Q: What does rigid-ion Morse (force field) give for ordered Mg$_{0.2}$Zn$_{0.8}$O (space group #82) (remark: without LO-TO splitting)?
A: The ω$_{max}$(Γ) is 603 cm^-1.

Q: What does GGA-PBE give for ordered AlP$_{0.2}$As$_{0.8}$ (space group #44) (remark: without LO-TO splitting)?
A: The ω$_{max}$(Γ) is 411 cm^-1.

Q: What does PET-OMAD-S (machine-learned potential) give for ordered Ta$_{0.5}$Nb$_{0.5}$N (space group #187) (remark: without LO-TO splitting)?
A: The ω$_{max}$(Γ) is 663 cm^-1.

Task: estimate the SevenNet-0 (machine-learned potential) result for Hf$_2$TiCN$_2$ (space group #156) (remark: without LO-TO splitting).
Answer: ω$_{max}$(Γ) 574 cm^-1

Task: estimate the GGA-PBE result for WGeSi (space group #107) (remark: without LO-TO splitting).
Answer: ω$_{max}$(Γ) 360 cm^-1

Q: What does GGA-PBEsol give for CoPtNi (space group #156) (remark: without LO-TO splitting)?
A: The ω$_{max}$(Γ) is 282 cm^-1.

Task: estimate the rev-vdW-DF2 result for GeSb$_2$SeTe$_3$ (space group #160) (remark: without LO-TO splitting).
Answer: ω$_{max}$(Γ) 172 cm^-1

Task: estimate the MACE-MPA-0 (machine-learned potential) result for TiMo3CN (space group Imm2) (remark: without LO-TO splitting).
Answer: ω$_{max}$(Γ) 576 cm^-1

Task: estimate the GGA-PBE result for In3Al2As2Sb3 (space group Imm2) (remark: without LO-TO splitting).
Answer: ω$_{max}$(Γ) 316 cm^-1

Task: estimate the PET-OMat-S (machine-learned potential) result for WMoGeSi3 (space group Amm2) (remark: without LO-TO splitting).
Answer: ω$_{max}$(Γ) 398 cm^-1

Q: What does PET-MAD-S 1.6+D3(BJ) (machine-learned potential) give for GaAlSe$_3$ (space group #8) (remark: without LO-TO splitting)?
A: The ω$_{max}$(Γ) is 408 cm^-1.

Q: What does GGA-PBEsol give for ordered RuGe$_{0.5}$Si$_{0.5}$ (space group #4) (remark: without LO-TO splitting)?
A: The ω$_{max}$(Γ) is 424 cm^-1.

Task: estimate the PET-OMAD-S (machine-learned potential) result for TiTaGe$_2$Si$_2$ (space group #5) (remark: without LO-TO splitting).
Answer: ω$_{max}$(Γ) 376 cm^-1

Q: What does PET-OMAD-S (machine-learned potential) give for Zn$_2$BVAs$_4$ (space group #82) (remark: without LO-TO splitting)?
A: The ω$_{max}$(Γ) is 569 cm^-1.

Q: What does DFT-LDA give for InGaSSe (space group P63mc) (remark: without LO-TO splitting)?
A: The ω$_{max}$(Γ) is 304 cm^-1.

Task: estimate the PET-OMat-S (machine-learned potential) result for ordered Cd$_{0.4}$Zn$_{0.6}$S$_{0.6}$Te$_{0.4}$ (space group #160) (remark: without LO-TO splitting).
Answer: ω$_{max}$(Γ) 305 cm^-1

Q: What does MACE-MPA-0 (machine-learned potential) give for TiPtSi$_2$ (space group #31) (remark: without LO-TO splitting)?
A: The ω$_{max}$(Γ) is 311 cm^-1.

Task: estimate the EAM (force field) result for AgCuAl$_2$ (space group #160) (remark: without LO-TO splitting).
Answer: ω$_{max}$(Γ) 287 cm^-1

Task: estimate the PET-MAD-S 1.6 (machine-learned potential) result for TiNbAlC (space group P63mc) (remark: without LO-TO splitting).
Answer: ω$_{max}$(Γ) 651 cm^-1

Task: estimate the GGA-PBE result for Ga2Ge2O7 (space group C2/c) (remark: without LO-TO splitting).
Answer: ω$_{max}$(Γ) 867 cm^-1

Q: What does MACE-MPA-0+D3(BJ) (machine-learned potential) give for Li$_4$SrN$_2$ (space group #141) (remark: without LO-TO splitting)?
A: The ω$_{max}$(Γ) is 765 cm^-1.

Q: What does PBEsol+D3 give for ordered InTe$_{0.5}$Se$_{0.5}$ (space group #186) (remark: without LO-TO splitting)?
A: The ω$_{max}$(Γ) is 223 cm^-1.

Q: What does MACE-MPA-0 (machine-learned potential) give for TiIrO$_4$ (space group #65) (remark: without LO-TO splitting)?
A: The ω$_{max}$(Γ) is 664 cm^-1.

Task: estimate the GGA-PBEsol result for Co$_2$PBr (space group #187) (remark: without LO-TO splitting).
Answer: ω$_{max}$(Γ) 427 cm^-1